[PBEsol] N at the Σ5 (001) twist grain boundary in fcc Rh, 1.38 solute atoms per nm² (remark: the same calculation in r2SCAN missed its lab check): lowest segregation energy E_seg,min with respect to the most stable solute site in bulk Rh (negative if bound) = -0.85 eV